Computed values

Within r²SCAN+rVV10, rhombohedral VYI₆ (R3) is found to have a ρ of 4.87 g/cm3, an energy relative to competing phases of 22 meV per atom and a cohesive energy (E_coh) of 3.39 eV/atom.